Calculated properties

Crystal & Space group & System & experimental value & Theory & Result \\
\hline
As2O5 & C2/c & - & As2O5 (P212121): formation enthalpy -217.9 kcal/mol (291 K) & DFT (r2SCAN) & E$_{form}$ -1.1 eV per atom \\
monoclinic ScHf$_{5}$N$_{5}$ & C2/m, no. 12 & neutral nitrogen vacancy defect (Vac$_\text{N}$) & - & DFT (r2SCAN) & change in net magnetic moment per vacancy 0.00 μ_B \\
orthorhombic ZnBe(CN$_{2}$)$_{2}$ & I2$_{1}$2$_{1}$2$_{1}$, no. 24 & - & - & DFT (r2SCAN) & total magnetic moment per atom 0.0 μ_B/atom \\
cubic KMgBO$_{3}$ & P2$_{1}$3, no. 198 & - & - & hybrid DFT (HSE06) & calculated direct band gap 6.42 eV \\